formula & case & method & remark & result \\
\hline
CF$_3$ on an initially clean (010) face of NiSi, orthorhombic Pnma cell, shortest axis b & adsorbed without dissociation, 0.89/nm² & vdW-DF2 & the thin slab distorts; the surface is metastable, as it has a lower form; at best metastable, as a reacted form is lower in r2SCAN+rVV10 & shortest C_ads–Si_surf bond distance 2.00 Å \\
CHCC on Co/Si-terminated CoSi$_2$(110) & - & rev-vdW-DF2 & - & smallest bond length between C of the adsorbate and Si of the surface 1.89 Å; smallest bond length between C of the adsorbate and Co of the surface 1.97 Å; longest C-C bond length in the adsorbate 1.37 Å; length of the C–H bond in the adsorbed state 1.10 Å \\
CpH adsorbed on Si-terminated tetragonal MoSi2(112) & - & rev-vdW-DF2 & - & smallest bond length between C of the adsorbate and Si of the surface 1.99 Å; longest C-C bond length in the adsorbate 1.56 Å \\
CH3 adsorbed on Si-terminated C49-TiSi2(021) (axes a < c < b) & - & rev-vdW-DF2 & - & smallest bond length between C of the adsorbate and Si of the surface 1.91 Å; smallest bond length between H of the adsorbate and Ti of the surface 2.15 Å; longest C–H bond in the adsorbed species 1.13 Å \\